First-principles data

formula, case, method, remark, Bader charge on the attacked Si atom [e], net atomic charge of the leaving H from Bader analysis [e], net atomic charge of the molecule's O from Bader analysis [e], transferred-H Bader charge [e]
non-crystalline SiCN hydrogenated to 39 at.% H (cell formula Si36N22C28H54), "reaction Si-H + H2O → Si-OH + H2 of one molecule with one Si-H bond, at one 1.49 Å bond picked as typical, with the attacked Si bonded to 1 H, 1 N and 2 C, and the leaving H to 1 Si, with the molecule beside it, before it reacts", r2SCAN+rVV10, the glass is a bond-switching model, 2.80, -0.67, -1.27, 0.63